compound, space group, functional, remark, theoretical band gap [eV], experimental value
monoclinic RbMn4O8, Cm, hybrid DFT (HSE06), -, 2.04, -
tetragonal Sm3BiO3, P4_2/mnm, hybrid DFT (HSE06), 4f levels left out, 0.53, -
monoclinic Ag2ZnSnTeS3, Cm, hybrid DFT (HSE06), -, 0.90, -
tetragonal HgIn2Te4, P-42m, hybrid DFT (HSE06), -, 1.40, "HgIn2Te4 (defect chalcopyrite (uncertain), I-4): band gap 0.86 eV (298 K)"
rhombohedral GaV(BO3)2, R-3, hybrid DFT (HSE06), -, 3.54, -
monoclinic Ca2Ru2O7, P2_1, hybrid DFT (HSE06), -, 1.77, -
rhombohedral Ir7Pt9BeSi7, R3m, DFT (r2SCAN), -, 0.00, -
tetragonal ZnAl2GeN4, I-42m, hybrid DFT (HSE06), -, 4.25, -
rhombohedral Mg3TeO6 (magnesium orthotellurate), R3, hybrid DFT (HSE06), -, 5.12, -
orthorhombic Te2SO7, Pmn2_1, an optimally tuned hybrid with spin-orbit coupling, -, 5.49, -
monoclinic ordered Rb0.75Li0.25Br, C2/m, hybrid DFT (HSE06), -, 4.88, -
orthorhombic SrRh2O4, Pnma, hybrid DFT (HSE06), -, 2.48, -
orthorhombic AlS (aluminum monosulfide), Imm2, DD-RSH-CAM, -, 2.78, -
alpha-germanium monosulfide, -, hybrid DFT (HSE06), -, 1.69, band gap 1.8 eV (300 K)
rhombohedral Pb3W2O9, R-3c, r²SCANh, -, 4.19, -
monoclinic Cu2SiSe3, Cc, r²SCANh, -, 1.38, -